Calculated properties

r2SCAN+rVV10//rev-vdW-DF2 run on surface reaction RhCl3(ads) + Zn(ads) → RhCl2(ads) + ZnCl(ads) on Rh(111) bearing 15.9 preadsorbed Zn per nm², 1.01 nm² of surface per periodic cell (remark: the same calculation in rev-vdW-DF2 missed its lab check on clean surfaces' barriers; the energy of spin polarization is rev-vdW-DF2's; only an estimate, as no saddle converged; the slab's lower magnetic state isn't used; a reactant or product has no intact minimum; it binds differently on the clean surface) finished: ETS(covered) − ETS(clean), both relative to the gas phase = 4.76 eV
r2SCAN+rVV10//rev-vdW-DF2 run on the reaction NH3* + Cl* → NH2* + HCl* on Mo(321) precovered with 7.2 Cl per nm², 1.11 nm² cell (remark: the same calculation in rev-vdW-DF2 missed its lab check on clean surfaces' barriers; the barrier may be too high, as the path starts above the reactants' lowest state; the layer rearranges into a higher form than its reference, and a lower one may exist; it binds differently on the clean surface) finished: ETS(covered) − ETS(clean), both relative to the gas phase = 0.48 eV
optB88-vdW//rev-vdW-DF2 run on CH3OH* → CH3O* + H* on Ru(10-15) with 1.2 2,3-dimethylbutadiene molecules per nm² preadsorbed, 1.69 nm² cell, dmbd: 2,3-dimethylbutadiene (remark: the same calculation in rev-vdW-DF2 missed its lab check on clean surfaces' barriers; the clean surface's cell may differ in width) finished: ETS(covered) − ETS(clean), both relative to the gas phase = 0.06 eV
RPBE//rev-vdW-DF2 run on O2_ads → 2 O_ads on Ir(111) (preadsorbed Cp, 1.2 nm⁻²), 1.61 nm² of surface per periodic cell (remark: the clean surface's cell may differ in width) finished: ETS(covered) − ETS(clean), both relative to the gas phase = -0.03 eV